DFT results

With PBEsol+DMFT, we obtain for monoclinic VW2S3Se3 in Cm, No. 8 a maximum long-time d-shell magnetic moment in the paramagnetic phase of 0.342 μ_B, a largest equal-time local magnetic moment of any d shell of 1.818 μ_B and a quasiparticle mass enhancement of 1.238.